Calculated properties

According to PET-OMat-S (machine-learned potential), a cesium substitutional on potassium (Cs_{K}) in KBrF6 (space group R-3m) (substituted fraction x = 1/8) has a substitution energy of -0.2 eV.
According to r2SCAN+rVV10, a tellurium substitutional on tin (Te_{Sn}) in cassiterite (SnO2) (substituted fraction x = 1/8) (remark: doubtful: it includes the strain energy of another functional's geometry) has a substitution energy of 3.6 eV.
At the HSE06 level, Pb substituting for Mo in scheelite-type BaMoO4 (space group I41/a) (1 in 4) shows a substitution energy of 10.1 eV.
According to PET-OMat-S (machine-learned potential), a tungsten substitutional on palladium (W_{Pd}) (site 2 of 2) in D024 TiPd3 (substituted fraction x = 1/36) has a substitution energy of 2.1 eV.